First-principles data

compound; case; method; remark; initial-state O 1s core-level shift (CLS) from the mean O binding energy in the defect-free film [eV]; initial-state oxygen 1s core-electron binding energy minus that of the same atom without the defect [eV]
InGaZnO4 quenched into the amorphous state at 3 K ps⁻¹; "O atom (bonded to 1 In, 1 Ga and 1 Zn; 2.75 Å from the defect) at interstitial H (charge -1; as a hydroxyl; nearest metals Zn at 2.2 Å, In at 2.6 Å, Ga at 2.6 Å, In at 2.7 Å and In at 2.8 Å)"; r2SCAN meta-GGA; "not checked against measurements; a learned potential made the glass; metals trap two of the electrons, and in HSE06 such forms are almost never as stable as charge +1; includes a lasting rearrangement of the glass; without the cell's charged background, about 0.2 eV higher per unit of positive charge; with the core hole its sign may differ"; -0.40; -0.10